optB88-vdW gives rhombohedral Tl$_{2}$Ga$_{2}$Se$_{3}$Te [R3m] a volume of 30.0 Å³/atom.